First-principles data

According to r²SCAN+U, Sn2MoO6 (P4_2/mnm, no. 136) has a Curie Weiss temperature of -36 K.